Simulation summary

Compound & Space group & System & Functional & Remark & Total magnetic moment per atom [μB per atom] \\
\hline
Co & Fm-3m & (111) surface, 4.0 Å film & DFT-LDA & doubtful & 1.66 \\
UAuSn & P6$_3$/mmc & (11$\bar{2}$0) facet, 5.0 Å thick film & r2SCAN meta-GGA & - & 1.09 \\
LuFeNO & P4/mmm & (110) surface, 6.9 Å film & DFT (PBEsol) & - & 0.98 \\
CoPt3Ni2 & C2/m & - & DFT (PBEsol) & - & 0.71 \\
ScTi$_5$Co$_6$ & Immm & (001) facet, 12.6 Å thick film & r2SCAN meta-GGA & doubtful & 0.24 \\
cubic K2MnH6 & Fm-3m & - & r²SCAN+rVV10 & - & 0.33 \\
Co$_2$TlSe$_2$ & I4/mmm & (101) facet, 10.9 Å thick film & DFT-LDA & - & 0.00 \\
TiNb$_2$Ga$_2$ & - & (100)-oriented film, thickness t ≈ 14 Å (ordered-cell indices), In substitution at the outermost Ga sites & r2SCAN meta-GGA & - & 0.20 \\
CoTi$_2$Se$_4$ & - & (110)-oriented film, roughly 10 Å in thickness, outermost Se sites occupied by S & r2SCAN meta-GGA & - & 0.21 \\
Fe$_2$Ir$_3$ & R$\bar{3}$m & (10$\bar{1}$1) facet, 9.2 Å thick film & r2SCAN meta-GGA & - & 1.43 \\
Hg2MnTcF12 & C2/m & - & HSE06+D3(BJ) & doubtful & 0.25 \\
TaRuPt$_4$ & F$\bar{4}$3m & - & DFT (PBEsol) & - & 0.19 \\